Simulation summary

With r²SCAN, we obtain for Zr2RhGa8 intermetallic (P4/mmm, tetragonal) a states at the Fermi level of 0.34 per eV per atom.
Calculations on Cu3Sn4 intermetallic (C2/m, monoclinic) with r²SCAN yield an interband ε2 (0.5 eV) of 110, an interband ε2 (0.75 eV) of 84, an interband ε2 (1 eV) of 68, an interband ε2 (1.25 eV) of 55, an interband ε2 (1.5 eV) of 36 and an interband ε2 (2 eV) of 23.
Calculations on AgNi(SO4)2 (C2/m, monoclinic) with r²SCAN+U yield a density of 4.12 g/cm³.
With HSE06, we obtain for CdAl2Br8 (C2/m) a theoretical band gap of 4.3 eV.
With r²SCAN, we obtain for Ni4RhGa5 (P4/mmm) a nearest neighbours (Ni–Ga) of 2.49 Å and a nearest neighbours (Rh–Ga) of 2.59 Å.
With r²SCAN, we obtain for LiLaP4O12 (C2/c, monoclinic) a quadrupole coupling size (La) of 31.5 MHz and a highest NQR line (La) of 6.66 MHz.
When DyBr3 (R-3) is measured, the formation enthalpy is -209 kcal/mol (298 K). Calculations on dysprosium bromide (DyBr3) (C2/m, monoclinic) with r²SCAN+rVV10 yield an energy of formation of -2.1 eV/atom.
Calculations on Ti2RuZn intermetallic (P4/mmm, tetragonal) with r²SCAN yield a reflectance (450 nm) of 52 %, a reflectance (550 nm) of 59 %, a reflectance (633 nm) of 54 % and a reflectance (650 nm) of 54 %.
Calculations on Ba8Sr6Ni intermetallic (R-3, rhombohedral) with r²SCAN yield an elastic constant (C15) of 3.2 GPa.
Calculations on barium chromium fluoride (Ba2CrF6) (Cmce, orthorhombic) with r²SCAN+U shifted to the HSE06 gap yield an onset of direct absorption at 1 per μm of 4.18 eV, a theoretical onset above band gap of 0.08 eV, an onset of direct absorption at 10 per μm of 4.23 eV, a direct absorption at 589 nm of 0.00 per μm and an efficiency of an ideal solar cell 0.5 μm thick by direct absorption of 0.0 %.
Calculations on LaRhCuGa2 intermetallic (I-4m2, tetragonal) with r²SCAN yield a resistivity times mean free path along worst axis of 12.1 ×10⁻¹⁶ Ω m².
With r²SCAN, we obtain for Sc6O5N (C2/m) a states at the Fermi level of 0.33 per eV per atom.
With r²SCAN+U, we obtain for copper scandium chromium oxide (Cu2ScCrO4) (P-3m1, trigonal) a field gradient Vzz (Cu) of -8.32 ×10²¹ V/m², a field gradient's asymmetry (Cu) of 0.00, a quadrupole coupling size (Cu) of 44.3 MHz, a highest NQR line (Cu) of 22.1 MHz, a field gradient Vzz (Sc) of 2.48 ×10²¹ V/m² and a field gradient's asymmetry (Sc) of 0.00.
Calculations on 99Ru Mössbauer spectroscopy of RuSbTe (Pmn2_1, orthorhombic) with r²SCAN yield an isomer shift against Ru metal (Ru) of -0.54 mm/s, a quadrupole coupling (Ru) of 0.60 mm/s, a field gradient Vzz (Ru) of 7.74 ×10²¹ V/m² and a field gradient's asymmetry (Ru) of 0.62.
Calculations on NHS2O4F2 (P21) with r²SCAN+rVV10 yield a quadrupole coupling size (H) of 0.207 MHz and a highest NQR line (H) of 0.167 MHz.
Calculations on DyZn2 (Imma) with r²SCAN yield a nearest neighbours (Zn–Zn) of 2.55 Å and a nearest neighbours (Dy–Zn) of 3.02 Å.